amorphous Si3N4 surface with 4.3 NH2 nm⁻² and 4.3 NH nm⁻², butylsilane adsorbed, 1.16 nm² cell / r²SCAN+rVV10 (remark: one patch of a glass that a learned potential made; the slab has a lower form) / minimum interatomic distance between Si of the adsorbed molecule and N of the substrate surface 3.16 Å / net QTAIM (Bader) charge of the adsorbed species -0.03 e